At the r2SCAN+rVV10 level, ZrO<sub>2</sub> with the monoclinic P21/c structure, Ga acceptors on 6.25% of the cation sublattice, O-site vacancies (1.56%) providing charge compensation (epitaxial constraint: polar phase (111), biaxial strain +1%, orientation of lowest energy for this phase, 1 SQS, Zr<sub>30</sub>Ga<sub>2</sub>O<sub>63</sub>) shows an average Bader charge of Zr of 2.67 e.